Simulation summary

Calculations on a Ruᵢ center in α-aluminum(III) oxide (R-3c, rhombohedral) (charge -1, spin 1/2, about C1 symmetry, nucleus: Al with 4 O at 1.78 to 2.00 Å and 1 Ru at 2.28 Å, 2.28 Å from the atom with the most spin) with r²SCAN on HSE06 geometries (remark: this charge is never the stable one) yield a quadrupole coupling constant C_Q(²⁷Al) of -10.6 MHz and a ∫(ρ↑ − ρ↓) dV over the atom's Voronoi cell of -0.010 electrons. With HSE, we obtain for the Li_{Al}-V_{N} complex in aluminium nitride (charge 0, spin 1/2, about Cs symmetry, nucleus: Al with 3 N at 1.84 to 1.85 Å, with the most spin, mean of 2 alike) a quadrupole coupling constant C_Q(²⁷Al) of 21.4 MHz, a η_EFG of 0.10, a ∫(ρ↑ − ρ↓) dV over the atom's Voronoi cell of 0.238 electrons, a spin-up minus spin-down s occupation in the atom's PAW sphere of 0.010 electrons, a net p-electron spin within the atom's projector augmented-wave sphere of 0.035 electrons and an integrated d spin density inside the atomic PAW sphere of 0.008 electrons.